First-principles data

Ag$_2$Pt$_3$(10$\bar{1}$1) surface (R$\bar{3}$m, no. 166), 9.6 Å film; r2SCAN+SOC; density of states N(E) averaged over approximately E$_F$ ± 0.2 eV: 0.865 states/eV per atom
Ag4Zn3 (I4/mmm), (100) surface, 7.6 Å film; r²SCAN; density of states N(E) averaged over approximately E$_F$ ± 0.2 eV: 0.316 states/eV per atom
AgPdZn$_2$(110) surface (P4/mmm, no. 123), 4.0 Å film; PBEsol (remark: doubtful); density of states N(E) averaged over approximately E$_F$ ± 0.2 eV: 0.373 states/eV per atom
Ca$_2$InPd(110) surface (P4/mmm, no. 123), 9.9 Å film; r2SCAN+SOC; density of states N(E) averaged over approximately E$_F$ ± 0.2 eV: 0.428 states/eV per atom
NiSSe(001) surface (P2$_1$3, no. 198), 8.5 Å film; r²SCAN; density of states N(E) averaged over approximately E$_F$ ± 0.2 eV: 0.632 states/eV per atom
GaNi$_4$Ta(010) surface (C2/m, no. 12), 11.7 Å film; r²SCAN; density of states N(E) averaged over approximately E$_F$ ± 0.2 eV: 0.659 states/eV per atom
Al$_3$MoRu$_4$(100) surface (I4/mmm, no. 139), 8.5 Å film; HSE06; density of states N(E) averaged over approximately E$_F$ ± 0.2 eV: 0.464 states/eV per atom
Ge$_2$NiPdPt$_2$(11$\bar{2}$0) surface (P3m1, no. 156), 6.0 Å film; PBEsol; density of states N(E) averaged over approximately E$_F$ ± 0.2 eV: 0.697 states/eV per atom